We ran r2SCAN+rVV10 on orthorhombic ZrGeTeSe3 (space group Cmc21) and found that its energy above hull is 43 meV/atom, its cohesive energy is 4.27 eV/atom, its density is 5.42 g/cm³ and its formation energy with spin-orbit coupling is -0.825 eV/atom. We ran r2SCAN+U on monoclinic Ba3CrZr2O9 (space group C2/m) and found that its distance to the next valence band of its spin is 0.00 eV.